Ti$_6$N$_5$ (P6$_3$/mcm)
functional: r²SCAN
total magnetic moment per atom: 0.0 μ_B/atom

Cs$_2$CuNbOTe$_3$ (P2$_1$/c), Sb replacing Te (Sb$_{\mathrm{Te}}$)
functional: r²SCAN, against HSE06's band edges
acceptor level above the VBM: 1.35 eV
energy separation between the deepest defect level and the nearest band edge: 0.85 eV

Ir8B8I (C2/m)
functional: r²SCAN
volumetric mass density: 10.79 g/cm³
formation energy ΔE$_{cp}$ relative to the most competing phases: 62 meV atom⁻¹
cohesive energy of the solid: 6.53 eV/atom
density of states at the Fermi energy: 0.11 per eV per atom

Zr$_{36}$CoAu$_{17}$C$_{18}$ (Amm2)
functional: r²SCAN
total magnetic moment per atom: 0.0 μ_B/atom